Simulation summary

According to DFT (r2SCAN), Cu interstitial in a-ZrO2 (net charge +1, mean of the cells) (remark: a learned potential made the glass) has a Bader charge of Cu at the start of migration of 0.71 e, a M_tot (initial state of migration) of 0 μ_B, a closest-atom distance from Cu at the starting site for migration of 1.92 Å and a distortion energy of the amorphous matrix in the initial state of migration of 0.64 eV.
According to r2SCAN on r2SCAN+rVV10 geometries, a surface Cu atom (bonded to 9 Cu, and to As of the adsorbate; 0.1 Å above the adsorbate-free surface's top heavy atom) beside intact adsorbed AsH3 on pristine Cu(111) (surface coverage 1.14 nm⁻²) has a net Bader charge of the copper atom in the ground state of 0.01 e and an atoms-in-molecules (AIM) charge on Cu with the core vacancy present and its charge counted of 0.52 e.
According to DFT (r2SCAN), vacancy-assisted Cu migration in Ti2CN (space group No. 141) (ordered alloy, substitutional on the Ti site, paired with a Ti vacancy) has a Bader charge of Cu in the lowest-energy configuration of 0.68 e, a magnetic moment of Cu in the lowest-energy state of 0.0 μ_B, a ground-state relaxation volume of -0.1 Å3, a nearest copper-carbon separation in the lowest-energy state of 1.92 Å and a nearest copper-nitrogen separation in the lowest-energy state of 2.01 Å.
According to DFT (r2SCAN), Cu interstitial in amorphous SiBCN with an H content of 8% (charge +2 e, most stable site in each amorphous cell, cell-averaged) (remark: the glass is a bond-switching model; the guest binds to a flaw of the glass in some cells; an electronic state is unsure) has a QTAIM charge of Cu of 0.53 e and a N↑ − N↓ of 1 μ_B.
According to DFT (r2SCAN), Cu interstitial in a-La2Si2O7 (net charge 0, mean of the cells) (remark: a learned potential made the glass; charge or spin leaves the guest in some cells) has a Bader charge of Cu at the start of migration of 0.28 e, a M_tot (initial state of migration) of 1 μ_B, a closest-atom distance from Cu at the starting site for migration of 1.95 Å and a distortion energy of the amorphous matrix in the initial state of migration of 0.67 eV.
At the DFT (r2SCAN) level, Cu interstitial in a-TiB2 (initial guess: largest voids, structure relaxed, mean across sites) (remark: a learned potential made the glass) shows a q_Bader(Cu) at the energy minimum of -0.04 e, an atomic volume of Cu at its relaxed site from Bader analysis of 11.4 Å3, a magnetic moment of Cu at its equilibrium site of 0.0 μ_B and a d_NN of Cu at its relaxed site of 2.02 Å.
At the DFT (r2SCAN) level, Cu replacing Zn at the coherent twin interface with (111) twin plane in ZnSe (space group No. 216) (rotation-type twin, total supercell charge -1) shows a QTAIM charge of Cu in the site adjacent to the fault plane of 0.41 e, a d_NN(Cu), site closest to fault plane of 2.411 Å, a Q_Bader(Cu), far from the fault of 0.41 e and a nearest-neighbor distance of Cu far from the fault of 2.409 Å.
According to DFT (r2SCAN), Cu_i diffusion in TiC (space group No. 225) has a Bader charge on Cu at the saddle point of 0.12 e, a magnetic moment of Cu at the transition state of 0.0 μ_B, a V_rel (saddle point) of 18.4 Å3, a d_min(Cu-C) at the TS of 1.80 Å and a d_min(Cu-Ti) at the TS of 2.05 Å.